DFT results

Within r2SCAN, Ni3Fe8Mn (Pmmm, #47) is found to have a longitudinal speed of sound in a polycrystal of 6.022 km/s, a transverse speed of sound in a polycrystal of 3.250 km/s and an elastic Debye temperature of 475.5 K.